The (010) surface of Ti4Mo in P21/m (6.5 Å film) was studied in BEEF-vdW, where its work function equals 4.42 eV. Within hybrid DFT (HSE06), the (100) surface of CoPt2Ni in I4/mmm (9.4 Å film) (remark: doubtful: the cells may be in different spin or electronic states, so their differences needn't come from the stated change) is found to have a work function of 4.73 eV. Within DFT (r2SCAN), the (11-20) surface of V2ZnN in R-3m (7.1 Å film) is found to have a work function of 3.75 eV. Within DFT (PBEsol), RuTa2(110) surface in P4/mmm, #123 (slab thickness = 9.0 Å) is found to have a work function of 4.60 eV. A (100)-oriented slab of CoMo2B2 (~11 Å thick, outermost Co replaced by Rh) was studied in DFT (r2SCAN), where its work function equals 4.47 eV. Within hybrid DFT (HSE06), a (110)-oriented slab of InPt2Sc (~7 Å thick, outermost In replaced by Al) (remark: doubtful) is found to have a work function of 4.39 eV. The (110) surface of TaPt in P4/nmm (9.4 Å film) was studied in hybrid DFT (HSE06), where its work function equals 4.77 eV. BiIn2IrO8(010) surface in Cmmm, #65 (slab thickness = 10.4 Å) was studied in optB88-vdW (remark: not the ground state), where its work function equals 6.33 eV. Within DFT-LDA, a (10-10) film of Ba2LaAg6 (about 7 Å thick ({11-20} on the underlying hexagonal axes), with Au for the outermost Ag) is found to have a work function of 3.20 eV. Within DFT (PBEsol), the (001) surface of Ba2MnO4 in I4/mmm (13.1 Å film) (remark: not the ground state) is found to have a work function of 2.51 eV. TiNi martensite(001) surface (slab thickness = 9.3 Å) was studied in DFT (PBEsol), where its work function equals 3.95 eV. Within DFT (r2SCAN), a sheet of NbW2S4Te2 in Cm (1 layer) is found to have a work function of 5.45 eV. Cr2W3(110) surface in P4/mmm, #123 (slab thickness = 6.4 Å) was studied in hybrid DFT (HSE06), where its work function equals 4.91 eV. double perovskite RuNiLa2O6(010) surface (slab thickness = 8.5 Å) was studied in DFT (PBEsol) (remark: doubtful), where its work function equals 4.38 eV. Within MVS, the (110) surface of Ba5Ca in Amm2 (9.1 Å film) (remark: doubtful: the cells may differ in a second way, such as a distortion that only some of them made, so their differences needn't come from the stated change) is found to have a work function of 2.26 eV. The (10-10) surface of kotulskite (palladium monotelluride) in P6_3/mmc, #194 (slab thickness = 7.2 Å) was studied in hybrid DFT (HSE06) (remark: doubtful), where its work function equals 4.92 eV. Within HISS, CrMo3(110) surface in P4/mmm, #123 (slab thickness = 4.3 Å) is found to have a work function of 4.60 eV. Within optB88-vdW, Au4Ca3Ge2(001) surface in C2/m, #12 (slab thickness = 15.9 Å) is found to have a work function of 3.92 eV. Within DFT (PBEsol), C incorporated on the N sublattice (CN) in a sheet of ZrNCl (zirconium nitride chloride) (1 of 8 replaced) (remark: doubtful) is found to have a work function of 6.67 eV. Within vdW-DF-cx, a (11-20)-oriented slab of LaSr2Te3 (roughly 9 Å in thickness, corresponding to a {110} face of the cubic parent) (remark: doubtful) is found to have a work function of 2.66 eV. Mo6WNb2(110) surface in C2/m, #12 (slab thickness = 8.4 Å) was studied in BEEF-vdW, where its work function equals 4.18 eV. Ru2YGe2(100) surface in I4/mmm, #139 (slab thickness = 8.4 Å) was studied in DFT (PBEsol), where its work function equals 4.45 eV. Ni4Pt5Co(110) surface in P4/mmm, #123 (slab thickness = 3.8 Å) was studied in hybrid DFT (HSE06), where its work function equals 5.16 eV. Within DFT-LDA, Al3CuNi4(110) surface in P4/mmm, #123 (slab thickness = 4.1 Å) is found to have a work function of 4.75 eV. Within DFT (PBEsol), RhMnZr2(110) surface in P4/mmm, #123 (slab thickness = 9.0 Å) is found to have a work function of 4.07 eV. W8Ti(110) surface in I4/mmm, #139 (slab thickness = 13.4 Å) was studied in DFT (PBEsol), where its work function equals 4.88 eV. Within DFT (PBEsol), InCuY(10-10) surface in P-62m, #189 (slab thickness = 6.4 Å) is found to have a work function of 3.29 eV. Within DFT (PBEsol), Cu4Au2Pt3(001) surface in C2/m, #12 (slab thickness = 15.6 Å) is found to have a work function of 5.22 eV. Within DFT (r2SCAN), the (001) surface of Mg4CuGa in C2/c (4.8 Å film) is found to have a work function of 3.52 eV. A (101)-oriented slab of CaGe3 (with a thickness of about 13 Å) was studied in hybrid DFT (HSE06) (remark: doubtful: this k-mesh is coarse for a metal), where its work function equals 4.10 eV. A (100)-oriented slab of Cu4Mg2Ca (film thickness ~8 Å, plane indexed on the ordered lattice) was studied in optB88-vdW, where its work function equals 3.64 eV. Within optB86b-vdW, Sn3Pd2Mg8(100) surface in Cmmm, #65 (slab thickness = 8.7 Å) is found to have a work function of 4.06 eV.